DFT results

According to optB88-vdW, CrTaS4 (P-6m2) (at 1 GPa) has a density of states within about 0.2 eV of the Fermi level of 0.447 states/eV per atom. According to PET-MAD-S 1.6 (machine-learned potential), MgLa2BiO6 (R-3) (at 8 GPa) has a volume of 13.1 Å³/atom. At the GGA-PBEsol level, Sb2AlP3 (Cc) (on the lattice of In2AlP3) shows a density of states within about 0.4 eV of the Fermi level of 0.348 states/eV per atom. According to RPBE, SnGe2SiO8 (P2/m) has a calculated smallest direct gap of 1.844 eV. At the rigid-ion Morse (force field) level, Ba2ZrTiO6 (P4mm) (+1% uniaxial strain along [100]) (remark: doubtful) shows an energy relative to the unstrained cell of 1.107 meV/atom and a uniaxial stress, positive in tension of 2.551 GPa. According to GGA-PBE, CaPbTi2O6 (I-42m) (remark: doubtful) has a hole mass (harmonic mean over directions) of 1.310 m_e. At the LAK level, SnC7 (P-43m) shows a bulk modulus of 264 GPa. At the GGA-PBEsol level, CsAgF3 perovskite (I4/mcm) (+4.5% biaxial strain in the (001) plane) shows a density of states within about 0.2 eV of the Fermi level of 0.195 states/eV per atom.